First-principles data

PuZn2 (Fd-3m) / LDA+SOC / magnetic moment 1.56 Bohr magnetons per atom
FeIr5 (Cm), (010) face, 5.4 Å thick layer / DFT-LDA / magnetic moment 0.53 Bohr magnetons per atom
CdMn2Br6 (P-31m), sheet, 2 layers / r2SCAN+rVV10 / magnetic moment 1.11 Bohr magnetons per atom
PrRh2Si2 (I4/mmm), (100) face, 4.0 Å thick layer / PBEsol+U+SOC / magnetic moment 0.42 Bohr magnetons per atom
CsCrSe2 (R-3m), (11-20) face, 3.9 Å thick layer / DFT (PBEsol) / magnetic moment 0.75 Bohr magnetons per atom
MnFe2Co3 (Cmmm), (010) surface, 8.0 Å film / SOGGA / magnetic moment 2.17 Bohr magnetons per atom
V2CdCl6 (C2/m), nanosheet, 1-layer / rVV10 (remark: not the ground state) / magnetic moment 0.67 Bohr magnetons per atom
NbW, (111)-oriented film, thickness ~7 Å, V replacing the outermost Nb atoms / r2SCAN+SOC / magnetic moment 0.61 Bohr magnetons per atom
Ta2NbVN4 (P-6m2), (11-20) face, 7.2 Å thick layer / DFT-LDA / magnetic moment 0.10 Bohr magnetons per atom
Fe2Co3Ga (C2/m) / DFT (r2SCAN) / magnetic moment 1.80 Bohr magnetons per atom
YMn2Ga4 (I4/mmm), (101) face, 12.1 Å thick layer / r2SCAN+rVV10 / magnetic moment 1.01 Bohr magnetons per atom
BaRuO4 (I41/a) / TASK (remark: not the ground state) / magnetic moment 0.33 Bohr magnetons per atom
IrCoCuAl, (110)-oriented film, thickness ~8 Å, Ga replacing the outermost Al atoms / HSE03 / magnetic moment 0.47 Bohr magnetons per atom
Co2AgAl4 (R3m), (11-20) face, 4.2 Å thick layer / DFT (r2SCAN) / magnetic moment 0.46 Bohr magnetons per atom
Sr6TiMnSn2O14 (Amm2) / DFT (r2SCAN) / magnetic moment 0.12 Bohr magnetons per atom
Mg2MnCdS2Te2 (Cm) / hybrid DFT (HSE06) / magnetic moment 0.62 Bohr magnetons per atom